NbMo2Al9 in Fmmm / GGA-PBEsol / formation energy: -0.32 eV/atom
Pb3CdS2Se2 in R3m / SCAN+rVV10 (remark: doubtful: it includes the strain energy of another functional's geometry) / formation energy: -0.59 eV/atom